Calculated properties

surface-fluorinated monoclinic HfO<sub>2</sub>(-111) (F areal density 18.3 nm⁻²), one impact of a neutral 50 eV Ar atom, incident along the normal, aimed at a point 0.1 Å from the middle of the widest gap between the top atoms, on a line that passes 1.73 Å from F 1.0 Å above the top and 1.85 Å from F 0.3 Å above the top, slab at 0 K, depths below the host's highest atom, negative above it by r2SCAN molecular dynamics (remark: one trajectory, not a mean) → kinetic energy of the projectile at t = 0.8 fs 50.03 eV, kinetic energy of the projectile at t = 5 fs 50.01 eV, kinetic energy of the projectile at t = 9.2 fs 49.61 eV, kinetic energy of the projectile at t = 13.4 fs 47.52 eV, kinetic energy of the projectile at t = 17.8 fs 38.26 eV, kinetic energy of the projectile at t = 23.1 fs 6.66 eV
bare Ru(0001), one impact of a neutral 5 eV F atom, incident along the normal, aimed at a point 0.1 Å from the highest Ru atom, on a line that passes 0.10 Å from Ru at the top and 1.48 Å from Ru 2.0 Å below the top, slab at 0 K, depths below the host's highest atom, negative above it by r2SCAN molecular dynamics (remark: the total energy wasn't well conserved; one trajectory, not a mean) → kinetic energy of the projectile at t = 1.1 fs 7.01 eV, kinetic energy of the projectile at t = 8.3 fs 8.39 eV, kinetic energy of the projectile at t = 15 fs 8.00 eV, kinetic energy of the projectile at t = 20.7 fs 0.03 eV, kinetic energy of the projectile at t = 27.4 fs 4.83 eV, kinetic energy of the projectile at t = 36.7 fs 3.92 eV
clean Pt(111), one impact of a neutral 6.8 eV Xe atom, polar angle of incidence 45°, impact parameters of 0.97 Å and 1.34 Å with respect to two first-layer Pt atoms, surface temperature 0 K, depth counted downward from the top host atom by r2SCAN molecular dynamics (remark: one trajectory, not a mean) → kinetic energy of the projectile at t = 1.3 fs 6.86 eV, kinetic energy of the projectile at t = 24 fs 6.90 eV, kinetic energy of the projectile at t = 44.4 fs 6.92 eV, kinetic energy of the projectile at t = 64.8 fs 6.81 eV, kinetic energy of the projectile at t = 85.7 fs 6.18 eV, kinetic energy of the projectile at t = 108.2 fs 4.87 eV
bare W(100), one impact of a neutral 15 eV He atom, incident along the normal, on a line that passes 1.87 Å from W at the top and 1.94 Å from W at the top, slab at 0 K, depths below the host's highest atom, negative above it by r2SCAN molecular dynamics (remark: one trajectory, not a mean) → kinetic energy of the projectile at t = 0.5 fs 14.91 eV, kinetic energy of the projectile at t = 2.9 fs 14.70 eV, kinetic energy of the projectile at t = 5.4 fs 14.18 eV, kinetic energy of the projectile at t = 7.9 fs 13.06 eV, kinetic energy of the projectile at t = 10.6 fs 11.10 eV, kinetic energy of the projectile at t = 13.6 fs 5.54 eV